* reaction of [RuOF4(H2O)] with HF in water to give [RuOF4(HF)] and H2O: PBE0-D3(BJ)/SMD//B3LYP-D4 with no outer waters (remark: not checked against measurements, and ωB97M-V/SMD's mean absolute error on binding constants is 8.1 log units) logarithmic equilibrium constant log K at 25 °C -9.1
* Cu (fcc)/Pt2Al3 (P-3m1) interface in the (111)/(11-20) orientation, listed bottom to top, common cell with 20:3 surface unit cells, peak strain 1.1%, successive crystals' close-packed directions rotated 14°: r2SCAN + Landauer transport (remark: this method missed its lab check on sharp joins of pure metals; an idealized interface) RA product 0.767 fΩ m², mean electron reflection probability for incidence from the lower Cu 59.6 %, R̄ (incident from the upper Pt2Al3) 9.32 %, G/A (Landauer) 0.4492 ×10¹⁵ S/m²
* an isolated pair of neutral Mo and Cs atoms, lowest electronic state found, spin-unrestricted: scalar-relativistic r2SCAN ⟨S²⟩ at 2.4 Å 8.85, ⟨S²⟩ at 2.6 Å 8.89, ⟨S²⟩ at 2.8 Å 8.91, ⟨S²⟩ at 3 Å 8.93
* clean (-111) surface of monoclinic HfO2, ordered monolayer of the amine C4H11N (R-NH2 → RNH2*, R = butyl), 2.29 molecules per square nanometre, with 1 in the computational cell: optB88-vdW on rev-vdW-DF2 geometries (remark: not checked against measurements) average reaction energy per adsorbate (uncoated surface and gas as reference, negative = favourable) -1.90 eV